DFT results

With r2SCAN meta-GGA, we obtain for Rb2CoF6 (Fm-3m) (-3.6% uniaxial strain along [001], other dimensions held) an average nearest-neighbor distance of 2.096 Å, a minimum first-shell coordination distance d_min of Rb of 2.958 Å and a longest Rb–neighbour distance in the first coordination sphere of 3.006 Å.
Calculations on Ba2Ru2O7 (Fd-3m) with r2SCAN meta-GGA yield a volume of 13.8 Å3/atom.